Calculated properties

NaPt4Si4 (sodium platinum silicide) (No. 97) by r²SCAN => calculated energy band gap 0.00 eV
Ag3Hf2F14 (silver hafnium fluoride) (No. 2) by r²SCAN => calculated energy band gap 0.97 eV